{"formula": "polar o-phase (Pca21) Hf₀.₅Zr₀.₅O₂ (011) film with 8 layers of metal ions and vacuum on both sides", "case": "3 OH⁻ attached to the positive polar surface and 3 H⁺ to the negative one per 75 Å², 1×2 in-plane supercell, polar c axis, Hf planes alternating with Zr planes", "xc": "one-shot HSE06 on r2SCAN+rVV10 orbitals and geometries", "remark": "not checked against measurements; includes the effect of the field from its faces' net charge; it may have no barrier to the lower form; only metastable", "surface excess energy per unit area relative to the parent crystal and gaseous H₂O at 0 K, averaged over both sides [J/m2]": 0.959, "relative energy (references: bulk monoclinic P21/c and free H₂O, 0 K) [meV per cation]": 346.6}
{"formula": "polar o-phase (Pca21) ZrO₂ (001) film with 6 layers of metal ions and vacuum on both sides", "case": "polar axis ∥ c, HCl coverage of 2 per 27 Å² cell on each face, face signs from as-cut P", "xc": "one-shot HSE06 on r2SCAN+rVV10 orbitals and geometries", "remark": "not checked against measurements; the film left that phase as it relaxed, and what it became depends on the search", "surface excess energy per unit area relative to the parent crystal and gaseous HCl at 0 K, averaged over both sides [J/m2]": -0.097, "relative energy (references: bulk monoclinic P21/c and free HCl, 0 K) [meV per cation]": 35.5}
{"formula": "vacuum-separated HfO₂ (110) slab containing 8 cation planes and constructed from the cubic structure (space group Fm-3m)", "case": "clean surface", "xc": "PBEsol on r2SCAN+rVV10 geometries", "remark": "not checked against measurements; the film left that phase as it relaxed, and what it became depends on the search", "surface excess energy per unit area relative to the parent crystal, averaged over both sides [J/m2]": 1.254, "E − E(bulk monoclinic P21/c) [meV per cation]": 554.7, "size of the vacuum-level shift from one face to the other [eV]": 0.00}